Calculated properties

We ran r2SCAN-D4//ωB97X-D3(BJ) on the Si(NCO)⁺ + NCO + 2e⁻ channel in electron ionization of gas-phase Si(NCO)2 (remark: not checked against measurements) and found that its thermochemical onset at 0 K is 11.71 eV.
We ran non-spin-polarized r2SCAN+rVV10//rev-vdW-DF2 on the reaction CH2CHCH2* + O* → CH2CCH2* + OH* on Cu(111) (remark: the same calculation in rev-vdW-DF2 missed its lab check; these minima needn't be the lowest) and found that its ΔE‡_fwd relative to the local minimum adjoining the TS on the reactant side is 1.218 eV and its reverse activation energy relative to the adjacent product-side local minimum is 0.596 eV.
When the Ti-S pair (Ti on Al's site and S off-centre on a vacant Al site) in Al (space group Fm-3m) (108-site supercell, 2.47 Å apart, on lattice sites 2.82 Å apart, sharing 2 host neighbours, S beside 3 Al) is calculated with DFT-r2SCAN (remark: this method missed its lab check on indium's pairs in Cu and Ag; may include binding to the vacancy beside S; the interaction reaches far, so further shells and periodic images may matter), the Eb (positive if bound) is 0.241 eV.
When the point defect C_i in 3C-gallium monophosphide is calculated with r2SCAN with HSE06 band edges (remark: a lower state may be missing), the highest stable charge q is 1 e.
When the point defect Ni_i in wurtzite aluminium nitride is calculated with DFT-HSE06, the distance between Ni and its nearest neighbor N in the +2 charge state is 2.04 Å, the distance between Ni and its nearest neighbor N in the +1 charge state is 2.00 Å, the distance between Ni and its nearest neighbor N in the 0 charge state is 1.94 Å and the distance between Ni and its nearest neighbor N in the -2 charge state is 1.99 Å.
When an O atom (bonded to 2 In and 2 Zn; 3.46 Å from the defect) at an O vacancy (charge +2; the missing O was bonded to 4 Zn; nearest metals Zn at 2.4 Å, Zn at 2.5 Å, Zn at 2.6 Å, Zn at 2.6 Å and Zn at 3.3 Å) in indium zinc oxide (amorphous, 1 In per 3 Zn) is calculated with DFT-r2SCAN (remark: such values missed their lab check; a learned potential made the glass; includes a lasting rearrangement of the glass), the ¹⁷O quadrupolar coupling constant C_Q is -2.13 MHz and the quadrupole asymmetry parameter η is 0.62.
When the aqueous Si(OH)3-H + F⁻ reaction (Si–H scission) (3 extra explicit H2O, [etchant] = 1 M, associative pathway) is calculated with DLPNO-CCSD(T)/CBS//B3LYP-D4 plus ωB97M-V/SMD solvation (remark: this method missed its lab check; in ωB97M-V/SMD it lies below a neighboring minimum, so is no barrier from that side), the free energy of the H-transfer transition state TS3 relative to the isolated reactants at 25 °C is 54.8 kJ/mol.
When gaseous CH2FCN⁻ (doublet, much stretched, anion of: fluoroacetonitrile) is calculated with ωB97X-D3(BJ), the q_Hirshfeld(F) is -0.59 e, the q_Hirshfeld(N) is -0.36 e, the unpaired spin population on fluorine from Hirshfeld analysis is 0.20 and the unpaired spin population on nitrogen from Hirshfeld analysis is 0.24.
When the (V_O + H_i) complex in monoclinic gallium sesquioxide (3-fold Ga-coordinated O site, mean distance 1.91 Å, total magnetic moment 0 μB for q = +3 and 1 μB for q = +2, metastable configuration for q = +3) is calculated with HISS (remark: it has rearranged away from the named sites; one charge is never the lowest (negative U); the pair isn't bound at some charges; this method missed its lab check), the (+3/+2) thermodynamic transition level above the valence band edge is 3.02 eV and the (+3/+2) thermodynamic transition level below the conduction band edge is 2.37 eV.
We ran LAK on r2SCAN geometries on a Ga atom (bonded to 4 O; 3.71 Å from the defect) at interstitial H (charge +1; as a hydroxyl; nearest metals Zn at 2.6 Å, In at 2.7 Å, In at 2.8 Å, Ga at 3.2 Å and Ga at 3.2 Å) in low-density a-InGaZnO4 (ρ = 5.53 g/cm³) (remark: such values missed their lab check; a learned potential made the glass; includes a lasting rearrangement of the glass) and found that its gallium-71 quadrupolar coupling C_Q is 14.7 MHz.
We ran ωB97X-D3(BJ) on gaseous GeH3(NH2) (name: aminogermane) and found that its ZPE is 1.342 eV, its lowest vibrational frequency in the harmonic approximation is 171 1/cm and its highest harmonic frequency ω_max is 3660 1/cm.
We ran r2SCAN on HSE06 geometries on the point defect B_Hf in monoclinic hafnium(IV) oxide (space group P2_1/c) (charge 0, spin 1/2, about C1 symmetry, nucleus: O with 3 Hf at 2.05 to 2.10 Å, 2.83 Å from the atom with the most spin) and found that its ¹⁷O quadrupolar coupling constant CQ is 0.93 MHz and its N↑ − N↓ in the atom's Voronoi cell is 0.017 electrons.